DFT results

CuTa in P-6m2 by vdW-DF => Debye temperature from elastic constants 250.2 K
MoRhTa6 in Cmmm by hybrid DFT (HSE06) => Debye temperature from elastic constants 262.6 K
Sn5SeTe4 in C2/m by PET-OMat-S (machine-learned potential) => Debye temperature from elastic constants 187.5 K
AgCu2Ru in P3m1 by DFT-PBEsol => Debye temperature from elastic constants 334.9 K
GaS3ScTeZn in P1 by MACE-MPA-0+D3(BJ) (machine-learned potential) => Debye temperature from elastic constants 204.1 K
ordered In0.625Al0.375Sb in Cm by MACE-MPA-0 (machine-learned potential) => Debye temperature from elastic constants 202.1 K
GaSc2Zr in P4/mmm by HSEsol => Debye temperature from elastic constants 400.7 K
ordered Cs0.5Rb1.5Te in P-4m2 by WC => Debye temperature from elastic constants 109.6 K
AsKS2 in P-3m1 by HISS => Debye temperature from elastic constants 365.7 K
Mg2BeCd3Te6 in P3m1 by DFT-PBEsol => Debye temperature from elastic constants 175.0 K
Br4In2Se in I4/mmm by DFT-PBEsol => Debye temperature from elastic constants 129.5 K
Ga3BNSb3 in Amm2 by DFT (r2SCAN) => Debye temperature from elastic constants 325.1 K